Simulation summary

| Compound | Symmetry | Method | Average TD-DFT excitation energy of the F-center absorption band [eV] | TDDFT transition energy of the lowest F-center sub-band [eV] | Energy splitting ΔE of the F center's optical absorption band in TDDFT [eV] |
|---|---|---|---|---|---|
| KLiO | P4/nmm, #129 | TDDFT on the F centre (PBE0, in an embedded cluster) | 3.78 | 3.36 | 0.62 |
| Na3LiF4 | Pm-3m | TDDFT on the F centre (PBE0, in an embedded cluster) | 4.43 | 4.43 | 0.00 |
| Ca3MgO4 | Pm-3m | TDDFT on the F centre (PBE0, in an embedded cluster) | 3.89 | 3.89 | 0.00 |
| rock-salt CaO | Fm-3m | TDDFT on the F centre (PBE0, in an embedded cluster) | 3.81 | 3.81 | 0.00 |
| NaLiF2 | P4/mmm | TDDFT on the F centre (PBE0, in an embedded cluster) | 4.49 | 3.97 | 0.78 |
| NaCl-type SrTe | - | TDDFT on the F centre (PBE0, in an embedded cluster) | 2.03 | 2.03 | 0.00 |
| anticotunnite Na₂S | - | TDDFT on the F centre (PBE0, in an embedded cluster) | 2.67 | 2.57 | 0.18 |
| Rb3Ca2Cl7 | I4/mmm | TDDFT on the F centre (PBE0, in an embedded cluster) | 2.77 | 2.36 | 1.21 |